YGeSi in Cmcm, No. 63 was studied in r2SCAN, where its volume equals 20.9 Å³ per atom.
In₁₆O₁₇ in Cm, No. 8 was studied in r2SCAN, where its volume equals 18.0 Å³ per atom.
PbBi6O12 in P-1 was studied in r2SCAN, where its volume equals 15.6 Å³ per atom.
Within r2SCAN, SnC₂ in Pa3̄, No. 205 is found to have a volume of 13.2 Å³ per atom.
VMn7Co4Zn2Ga2 in P-42m was studied in r2SCAN, where its volume equals 12.7 Å³ per atom.
PF3 in Pna21 was studied in r2SCAN+rVV10, where its volume equals 16.3 Å³ per atom.
Th₄C₃N in R3̄m, No. 166 was studied in r2SCAN, where its volume equals 19.0 Å³ per atom.
Within r2SCAN, Lu₁₀Bi₂Pt₂Sn₇Ge₃O₄₂ in P3̄m1, No. 164 is found to have a volume of 12.1 Å³ per atom.